{"formula": "PdRuSi", "sg": "P-62m", "case": "biaxially strained by +2% in the (0001) plane, cell otherwise fixed", "xc": "PBEsol", "density of states N(E) averaged over approximately E_F ± 0.2 eV [states/eV per atom]": 0.919, "spin polarization near the Fermi level [%]": -7.67, "maximum local spin moment [μ_B]": 0.241, "average in-plane stress (tensile positive) [GPa]": 9.322}
{"formula": "TaMoIr3Co3", "sg": "Pm", "xc": "PBE", "density of states N(E) averaged over approximately E_F ± 0.2 eV [states/eV per atom]": 0.713, "spin polarization near the Fermi level [%]": 13.25, "maximum local spin moment [μ_B]": 0.605}
{"formula": "Al2CoNi", "sg": "Cmcm", "xc": "LDA", "density of states N(E) averaged over approximately E_F ± 0.2 eV [states/eV per atom]": 0.713, "maximum local spin moment [μ_B]": 0.000}
{"formula": "Al5CuNi3Ru", "sg": "P4mm", "xc": "rSCAN", "density of states N(E) averaged over approximately E_F ± 0.2 eV [states/eV per atom]": 0.304}
{"formula": "Ni2Rh", "sg": "P-3m1", "xc": "LDA", "density of states N(E) averaged over approximately E_F ± 0.2 eV [states/eV per atom]": 1.901, "mean Fermi speed [10⁵ m/s]": 2.493, "spin polarization near the Fermi level [%]": -25.46, "maximum local spin moment [μ_B]": 0.581}
{"formula": "eta-Cu2In", "xc": "PW91", "density of states N(E) averaged over approximately E_F ± 0.2 eV [states/eV per atom]": 0.219}
{"formula": "HfO6Pb2Ru", "sg": "I4/m", "xc": "PBE", "density of states N(E) averaged over approximately E_F ± 0.2 eV [states/eV per atom]": 0.292, "spin polarization near the Fermi level [%]": -94.59, "maximum local spin moment [μ_B]": 1.367}
{"formula": "Ba2O6PbSn", "sg": "P4/mmm", "case": "(001) biaxial strain, ε = -0.75%", "xc": "PBEsol", "density of states N(E) averaged over approximately E_F ± 0.2 eV [states/eV per atom]": 0.038, "energy relative to the unstrained structure [meV per atom]": 1.676, "average in-plane stress (tensile positive) [GPa]": -2.203}
{"formula": "AsGaInSb", "sg": "C2/m", "case": "P = 6 GPa", "xc": "PBEsol", "density of states N(E) averaged over approximately E_F ± 0.2 eV [states/eV per atom]": 0.359}
{"formula": "δ-Al3Ni2", "xc": "r2SCAN", "density of states N(E) averaged over approximately E_F ± 0.2 eV [states/eV per atom]": 0.239, "temperature of fusion (T_fus) [K]": 1728, "lab value": "melting point = 1133 °C, or 1406 K"}
{"formula": "C2CrTi", "sg": "R-3m", "case": "(11-20) biaxial strain, ε = +1.6%", "xc": "r2SCAN", "density of states N(E) averaged over approximately E_F ± 0.2 eV [states/eV per atom]": 0.439, "mean Fermi speed [10⁵ m/s]": 3.109}
{"formula": "GeSi5W3", "sg": "Fmm2", "case": "P = 16 GPa", "xc": "LDA", "density of states N(E) averaged over approximately E_F ± 0.2 eV [states/eV per atom]": 0.082}
{"formula": "MoSiTi", "sg": "P-62m", "case": "keeping the TiCoSi lattice", "xc": "PBE", "density of states N(E) averaged over approximately E_F ± 0.2 eV [states/eV per atom]": 0.877}
{"formula": "NbReV2Zr2", "sg": "C2/m", "xc": "optB86b-vdW", "density of states N(E) averaged over approximately E_F ± 0.2 eV [states/eV per atom]": 1.118}
{"formula": "B6Mg2W", "sg": "P6/mmm", "xc": "r2SCAN", "density of states N(E) averaged over approximately E_F ± 0.2 eV [states/eV per atom]": 0.228}
{"formula": "BCMn", "sg": "P-6m2", "xc": "LDA", "density of states N(E) averaged over approximately E_F ± 0.2 eV [states/eV per atom]": 0.390, "mean Fermi speed [10⁵ m/s]": 4.284, "spin polarization near the Fermi level [%]": -30.96, "maximum local spin moment [μ_B]": 3.050}